crystal, space group, system, method, remark, result
"Si(111), with one H on each top Si atom", -, "etch step H2O2(g) → H2O (near the surface, with no covalent bond to it) + O (on its neighbour Si and the site's own Si), with the surface's Si-Si (the named bond) parted (the first reaction of H2O2 near the Si-Si back bond of (*Si)3SiH), 1.15 nm² cell", rev-vdW-DF2//r²SCAN+rVV10, not checked against measurements, "pre-reaction adsorption energy, negative for a bound state -0.17 eV; energy change from the separated reactants to the product -4.28 eV"
"polar orthorhombic (Pca21) HfO2 with Y on 6.25% of the cation sites, compensating vacancies on 1.56% of the O sites and uncompensated vacancies on 3.12% of the O sites", -, "stress-free, one quasi-random Hf30Y2O61 cell, single domain, axis 1 the long one and 3 along the polarization as counted from fluorite", r²SCAN+rVV10, not checked against measurements; an electronic state is unsure, 33 component of the piezoelectric stress tensor e -1.48 C/m²; 31 component of the piezoelectric stress tensor e -1.22 C/m²; 32 component of the piezoelectric stress tensor e -1.26 C/m²; 15 component of the piezoelectric stress tensor e -0.16 C/m²; 24 component of the piezoelectric stress tensor e 0.57 C/m²
amorphous SiO2 with 4.1×10¹⁴ OH/cm², -, "reaction O-H* + Ru(EtCp)(dmpd) → O-Ru(EtCp)* + Hdmpd (Ru(EtCp)(dmpd) = (2,4-dimethylpentadienyl)(ethylcyclopentadienyl)ruthenium), 1.45 nm² supercell, gas pressure 10 Pa", transition-state theory on r²SCAN+rVV10, "this method missed its lab check on sticking probabilities; an approximate top, which may be no true saddle; one patch of a glass that a learned potential made; the product can fall back, so it assumes a further step that takes 1 s; the slab has a lower form", "lg(r_net / s⁻¹) per site, competing pathways excluded, T = 150 °C -3.7; lg(r_net / s⁻¹) per site, competing pathways excluded, T = 250 °C -3.0; lg(r_net / s⁻¹) per site, competing pathways excluded, T = 350 °C -1.7; lg(r_net / s⁻¹) per site, competing pathways excluded, T = 450 °C -0.8"
"hydroxylated monoclinic HfO2(-111) surface (2.3 terminal OH/nm², 2.3 bridging OH/nm²)", -, "Hf atom (in Cl3Hf; bonded to 3 Cl, and to 3 O of the surface) of reacted HfCl4 (split into Cl3Hf (on Hf and O) and Cl (on Hf)), areal coverage of 0.76 per square nanometer", PBEsol ΔSCF on r²SCAN+rVV10 geometries, not checked against measurements; other products may be lower; less sure for a transition metal in a compound, Hf 4f7/2 CLS relative to Hf coordinated to 4 Cl in an isolated HfCl4 molecule -2.37 eV
elementary step CHOH* → HCO* + H* over the silicon-terminated (021) facet of C49-phase TiSi2 (axis convention a < c < b), -, -, rev-vdW-DF2, this method missed its lab check, activation barrier relative to the adsorbed reactant 0.38 eV
gas-phase ion-pair formation e⁻ + GeMe3(acac) → GeMe3⁺ + acac⁻ + e⁻, -, acac: acetylacetonato, ωB97M-V//ωB97X-D3(BJ), not checked against measurements, thermodynamic threshold energy at 0 K 6.88 eV
a-In-Zn-O (cation ratio In:Zn = 1:3), -, "Zn atom (neighbours O at 1.92, 1.94 and 2.09 Å; H at 1.76 Å; nearest metal Zn at 2.95 Å; 1.76 Å from the defect) at an O vacancy holding two H (charge +2; as one H on metal and a hydroxyl; the missing O was bonded to 3 In and 1 Zn; nearest metals Zn at 2.1 Å, In at 2.1 Å, In at 2.2 Å, In at 2.7 Å and Zn at 2.8 Å)", LAK ΔSCF on r²SCAN geometries, "not checked against measurements; a learned potential made the glass; without the cell's charged background, about 0.2 eV higher per unit of positive charge", "EB(Zn 2p) − ⟨EB(Zn 2p, defect-free film)⟩ 0.23 eV"
a-Al2O3 surface covered with fluorine at 7.2 atoms/nm², -, "MoF6 adsorbed, surface cell area 1.11 nm²", r²SCAN+rVV10, "a lower, reacted state exists; includes a rearrangement of the surface; one patch of a glass that a learned potential made; the slab has a lower form", "shift in the slab cell's dipole moment caused by adsorption (positive end towards vacuum counted as positive) -0.11 e Å; zero-point energy correction to the adsorption energy 0.06 eV; entropy change on adsorption (harmonic approximation, 250 °C, 1 bar) -191 J/(mol K)"
clean Ir(111), -, "Cl atom (bonded to 3 Ir of the surface) of reacted InCl3 (split into Cl2In (on Ir) and Cl (on Ir)), areal coverage of 0.98 per square nanometer", PBEsol ΔSCF on r²SCAN+rVV10 geometries, not checked against measurements; other products may be lower, Cl 2p3/2 XPS chemical shift referenced to Cl bonded to In in the free InCl3 molecule after addition of the adsorbate-free surface's work function -1.44 eV
"yttrium-doped Hf0.5Zr0.5O2 in the polar Pca2_1 phase, Y on 6.25% of cation sites with compensating V_O on 1.56% of O sites", -, "on a (111) polar-phase template at +2% epitaxial strain, in its own energetically favored orientation, one Hf15Zr15Y2O63 quasirandom configuration", r²SCAN+rVV10, -, average volume per cation 34.61 Å^3; mean of the two in-plane normal stresses (positive in tension) 6.3 GPa
dysprosium-doped TiO2 anatase (2 Dy in place of titanium and 1 vacant oxygen site in 16 formula units), -, "most favorable arrangement found, cell and ions relaxed, space group Pm, axes referred to ideal anatase, a ≤ b", DFT-LDA, the same calculation in PBEsol on the r2SCAN+rVV10 structure missed its lab check; the anatase cell is probably only metastable, electronic dielectric constant along a 6.25; optical dielectric constant along the b axis 5.94; optical permittivity ε∞ along c 5.65
isolated system of one neutral xenon atom and one neutral gold atom, -, "lowest electronic state found, interaction energy divided by the bare nuclear Coulomb repulsion", scalar-relativistic r²SCAN, not checked against measurements, screening function at an interatomic distance of 0.9 Å 0.00826; screening function at an interatomic distance of 1 Å 0.00581; screening function at an interatomic distance of 1.1 Å 0.00408; screening function at an interatomic distance of 1.2 Å 0.00286; screening function at an interatomic distance of 1.3 Å 0.00201; screening function at an interatomic distance of 1.4 Å 0.00142
anatase TiO2 with 1 Sc for Ti and 1 F for O in 16 formula units, -, "lowest arrangement found, stress-free, space group Pmm2, the ideal anatase cell's axes a ≤ b, single domain at 0 K and fixed strain", DFT-LDA, the same calculation in r2SCAN+rVV10 missed its lab check, directionally averaged static relative permittivity εr 43.6; static dielectric tensor component εaa 47.7; static relative permittivity along the b axis 57.8; total (ionic + electronic) dielectric constant in the c direction 25.2
hydrogenated amorphous silicon nitride (SiN:H) with 20% H (modelled as Si44N62H26), -, "reaction Si-H + H2O → Si-OH + H2 of one molecule with one Si-H bond, at one 1.48 Å bond picked for a low product, with the attacked Si bonded to 1 H and 3 N, and the leaving H to 1 Si", PBE0-D3(BJ) on r²SCAN+rVV10 geometries, the same calculation in r2SCAN+rVV10 missed its lab check on reaction energies; the glass is a bond-switching model, "net reaction energy (zero at infinitely separated molecule and glass, byproduct evolved as free gas, exothermic negative) -1.31 eV"
melt-quenched amorphous InGaZnO4 (quench rate 270 K/ps), -, "In atom (with a share of the trapped electrons; neighbours O at 2.13, 2.21, 2.25, 2.55 and 2.56 Å; nearest metal Ga at 2.62 Å; 2.05 Å from the defect) at an O vacancy holding one H (charge -1; as H on metal; the missing O was bonded to 1 In, 1 Ga and 2 Zn; nearest metals Zn at 1.8 Å, In at 2.0 Å, Ga at 2.2 Å, Zn at 2.3 Å and In at 3.4 Å)", LAK on r²SCAN geometries, "such values missed their lab check, which had only other elements; a learned potential made the glass; it may ionize in a larger cell; metals trap two of the electrons, and in HSE06 such forms are almost never as stable as charge +1; includes a lasting rearrangement of the glass", ¹¹⁵In NMR quadrupolar coupling parameter C_Q -428 MHz; asymmetry ηQ of the quadrupole coupling tensor 0.17
isolated system of one neutral arsenic atom and one neutral rhenium atom, -, most stable electronic state found, scalar-relativistic r²SCAN, -, gap from the lowest to the next electron configuration found with the atoms 1.5 Å apart 0.43 eV; gap from the lowest to the next electron configuration found with the atoms 1.6 Å apart 0.61 eV; gap from the lowest to the next electron configuration found with the atoms 1.8 Å apart 0.71 eV; gap from the lowest to the next electron configuration found with the atoms 2 Å apart 0.35 eV; gap from the lowest to the next electron configuration found with the atoms 2.2 Å apart 0.05 eV
conversion of the adsorbed aluminum complex Al(acac)Cl2 to AlCl2* and acac* on Al3Sc(111) terminated by a plane of aluminum and scandium atoms, -, acac: acetylacetonate, RPBE//rev-vdW-DF2, this method puts whole depositions too far uphill, ΔE of reaction with adsorbates at infinite separation -0.03 eV
Σ5 (001) twist grain boundary in fcc Au, -, -, r2SCAN meta-GGA, this method missed its lab check, grain boundary energy 0.309 J/m^2; area-normalised excess volume 0.32 Å
B3 (zinc blende) Al0.75Sc0.25N substitutionally doped with 2.08 cation% Mg and 2.08 anion% O, -, "relaxed lattice parameters and positions (zero stress), one Al35Sc12MgN47O SQS, no configurational averaging", HSE06 on r²SCAN+rVV10 geometries, this method missed its lab check, calculated electronic band gap (counting any defect levels) 4.02 eV
IrCp(CO)2 adsorbed on Al/Ir-terminated IrAl(110), -, -, rev-vdW-DF2, -, ΔZPE of adsorption 0 eV; sum of net atomic Bader charges over the adsorbate -0.63 e; Δφ on adsorption at 1.79 nm² per adsorbate -0.53 eV; wavenumber of the stiffest harmonic adsorbate mode 3161 cm⁻¹
molybdenum silicide (MoSi2), I4/mmm, "C11b phase, pure shear stress on the (013) plane in the [100] direction", r2SCAN meta-GGA, not checked against measurements, critical engineering shear strain at the stress peak 20 %
gaseous Ga2(C12H18N2O2)(Me)4 (C12H18N2O2 has SMILES CC([O-])=CC(C)=NCCN=C(C)C=C(C)[O-]), -, "from the crystal with space group P-1, 1 formula unit per primitive cell, hypothetical packing copied from the Al analogue", rev-vdW-DF2, -, permanent dipole moment 1.75 D; harmonic wavenumber of the lowest-frequency vibrational mode 23 cm⁻¹; mean Ga-O bond length 1.954 Å; mean Ga-N bond length 2.018 Å; mean Ga-C bond length 1.972 Å
gaseous SbH2(NMe2), -, name: (dimethylamido)dihydridoantimony, ωB97M-V//ωB97X-D3(BJ), not checked against measurements; the ion is at best metastable, adiabatic electron affinity EA_ad -0.22 eV; VDE (anion) 1.04 eV
Ge vacancy near the pseudomorphic Si0.75Ge0.25/Si(001) interface, -, "7.6 Å deep in Si0.75Ge0.25 from interface 1, site coordinated by 2 Ge and 2 Si", HSE06 hybrid DFT, one site in one model; one charge is only metastable; this method missed its lab check, "vertical transition level relative to the valence band maximum of Si0.75Ge0.25, q = +1 → 0 0.06 eV; relaxation energy after the vertical transition from charge +1 to 0 0.17 eV; mass-weighted distortion ΔQ (+1/0) 4.9 amu^½ Å"